| Formula | Symmetry | Case | Functional | Result |
|---|---|---|---|---|
| Ti2MoRu | P4/mmm | 99Ru Mössbauer spectrum | r²SCAN | Ru isomer shift relative to Ru metal 0.03 mm/s; nuclear quadrupole coupling constant of ruthenium -0.21 mm/s; V_zz at the Ru nucleus -2.73 ×10²¹ V/m²; quadrupole asymmetry parameter for ruthenium 0.00 |
| FeRu2Ta3 | P4/mmm, #123 | 99Ru Mössbauer parameters | r²SCAN | Ru isomer shift relative to Ru metal 0.02 mm/s; nuclear quadrupole coupling constant of ruthenium -0.09 mm/s; V_zz at the Ru nucleus -1.15 ×10²¹ V/m²; quadrupole asymmetry parameter for ruthenium 0.00 |
| VMnRu | I4mm | 99Ru Mössbauer spectrum | r²SCAN | Ru isomer shift relative to Ru metal 0.00 mm/s; nuclear quadrupole coupling constant of ruthenium -0.15 mm/s; V_zz at the Ru nucleus -1.96 ×10²¹ V/m²; quadrupole asymmetry parameter for ruthenium 0.00 |
| La3Ru2Sn2 | Immm, #71 | 99Ru Mössbauer parameters | r²SCAN | Ru isomer shift relative to Ru metal -0.05 mm/s; nuclear quadrupole coupling constant of ruthenium 1.16 mm/s; V_zz at the Ru nucleus 15.0 ×10²¹ V/m²; quadrupole asymmetry parameter for ruthenium 0.41 |
| ScMgRuCu | F-43m | 99Ru Mössbauer spectrum | r²SCAN | Ru isomer shift relative to Ru metal -0.13 mm/s; nuclear quadrupole coupling constant of ruthenium 0.00 mm/s |
| Nb2RuTe4 | C2/m, #12 | 99Ru Mössbauer parameters | r²SCAN | Ru isomer shift relative to Ru metal -0.76 mm/s; nuclear quadrupole coupling constant of ruthenium 0.51 mm/s; V_zz at the Ru nucleus 6.65 ×10²¹ V/m²; quadrupole asymmetry parameter for ruthenium 0.88 |
| Bi2MgRuO6 | P21/c | 99Ru Mössbauer spectrum | r²SCAN | Ru isomer shift relative to Ru metal -0.28 mm/s; nuclear quadrupole coupling constant of ruthenium 0.72 mm/s; V_zz at the Ru nucleus 9.26 ×10²¹ V/m²; quadrupole asymmetry parameter for ruthenium 0.16 |
| Bi2CoO8Ru | Cmmm, #65 | 99Ru Mössbauer parameters | r²SCAN | Ru isomer shift relative to Ru metal -0.13 mm/s; nuclear quadrupole coupling constant of ruthenium 0.65 mm/s; V_zz at the Ru nucleus 8.44 ×10²¹ V/m²; quadrupole asymmetry parameter for ruthenium 0.75 |
| RuCuP | Pmn21 | 99Ru Mössbauer spectrum | r²SCAN | Ru isomer shift relative to Ru metal -0.47 mm/s; nuclear quadrupole coupling constant of ruthenium -0.26 mm/s; V_zz at the Ru nucleus -3.33 ×10²¹ V/m²; quadrupole asymmetry parameter for ruthenium 0.18 |
| Al10Ru2Y | Cmcm, #63 | 99Ru Mössbauer parameters | r²SCAN | Ru isomer shift relative to Ru metal -0.33 mm/s; nuclear quadrupole coupling constant of ruthenium 0.15 mm/s; V_zz at the Ru nucleus 1.90 ×10²¹ V/m²; quadrupole asymmetry parameter for ruthenium 0.38 |
| Y2GeRuO8 | C2 | 99Ru Mössbauer spectrum | r²SCAN | Ru isomer shift relative to Ru metal 0.33 mm/s; nuclear quadrupole coupling constant of ruthenium 1.04 mm/s; V_zz at the Ru nucleus 13.5 ×10²¹ V/m²; quadrupole asymmetry parameter for ruthenium 0.16 |
| IrLa8Pt2Ru | P2/m, #10 | 99Ru Mössbauer parameters | r²SCAN | Ru isomer shift relative to Ru metal 0.41 mm/s; nuclear quadrupole coupling constant of ruthenium 0.57 mm/s; V_zz at the Ru nucleus 7.30 ×10²¹ V/m²; quadrupole asymmetry parameter for ruthenium 0.89 |
| MnRuSiTa | F-43m, #216 | 99Ru Mössbauer parameters | r²SCAN | Ru isomer shift relative to Ru metal -0.22 mm/s; nuclear quadrupole coupling constant of ruthenium 0.00 mm/s |
| Co3Ru | I4/mmm, #139 | 99Ru Mössbauer parameters | r²SCAN | Ru isomer shift relative to Ru metal -0.13 mm/s; nuclear quadrupole coupling constant of ruthenium -0.07 mm/s; V_zz at the Ru nucleus -0.85 ×10²¹ V/m²; quadrupole asymmetry parameter for ruthenium 0.00 |
| VFeRuGa | F-43m | 99Ru Mössbauer spectrum | r²SCAN | Ru isomer shift relative to Ru metal -0.19 mm/s; nuclear quadrupole coupling constant of ruthenium -0.02 mm/s; V_zz at the Ru nucleus -0.196 ×10²¹ V/m²; quadrupole asymmetry parameter for ruthenium 0.00 |
| IrMg4RuSn2 | P-6m2, #187 | 99Ru Mössbauer parameters | r²SCAN | Ru isomer shift relative to Ru metal -0.40 mm/s; nuclear quadrupole coupling constant of ruthenium -0.25 mm/s; V_zz at the Ru nucleus -3.20 ×10²¹ V/m²; quadrupole asymmetry parameter for ruthenium 0.00 |
| La2RhRuO8 | P-1 | 99Ru Mössbauer spectrum | r²SCAN | Ru isomer shift relative to Ru metal 0.09 mm/s; nuclear quadrupole coupling constant of ruthenium 1.07 mm/s; V_zz at the Ru nucleus 13.8 ×10²¹ V/m²; quadrupole asymmetry parameter for ruthenium 0.79 |
| RuSc3Te2Zr3 | P-62m, #189 | 99Ru Mössbauer parameters | r²SCAN | Ru isomer shift relative to Ru metal 0.32 mm/s; nuclear quadrupole coupling constant of ruthenium 1.33 mm/s; V_zz at the Ru nucleus 17.2 ×10²¹ V/m²; quadrupole asymmetry parameter for ruthenium 0.00 |
| As2RuZr6 | P-62m, #189 | 99Ru Mössbauer parameters | r²SCAN | Ru isomer shift relative to Ru metal 0.32 mm/s; nuclear quadrupole coupling constant of ruthenium 1.24 mm/s; V_zz at the Ru nucleus 16.0 ×10²¹ V/m²; quadrupole asymmetry parameter for ruthenium 0.00 |
| TiRuIrGa | F-43m | 99Ru Mössbauer spectrum | r²SCAN | Ru isomer shift relative to Ru metal -0.46 mm/s; nuclear quadrupole coupling constant of ruthenium 0.00 mm/s |
| O9P3Ru | P21/c, #14 | 99Ru Mössbauer parameters | r²SCAN | Ru isomer shift relative to Ru metal -0.69 mm/s; nuclear quadrupole coupling constant of ruthenium -1.57 mm/s; V_zz at the Ru nucleus -20.3 ×10²¹ V/m²; quadrupole asymmetry parameter for ruthenium 0.12 |
| Co2Ga3Ru | P4/mmm, #123 | 99Ru Mössbauer parameters | r²SCAN | Ru isomer shift relative to Ru metal -0.56 mm/s; nuclear quadrupole coupling constant of ruthenium -0.21 mm/s; V_zz at the Ru nucleus -2.71 ×10²¹ V/m²; quadrupole asymmetry parameter for ruthenium 0.76 |
| LiNa3O5Ru | P-1, #2 | 99Ru Mössbauer parameters | r²SCAN | Ru isomer shift relative to Ru metal 0.31 mm/s; nuclear quadrupole coupling constant of ruthenium 0.79 mm/s; V_zz at the Ru nucleus 10.2 ×10²¹ V/m²; quadrupole asymmetry parameter for ruthenium 0.74 |
| ZrRuAl | Pnma | 99Ru Mössbauer spectrum | r²SCAN | Ru isomer shift relative to Ru metal 0.06 mm/s; nuclear quadrupole coupling constant of ruthenium 0.71 mm/s; V_zz at the Ru nucleus 9.12 ×10²¹ V/m²; quadrupole asymmetry parameter for ruthenium 0.58 |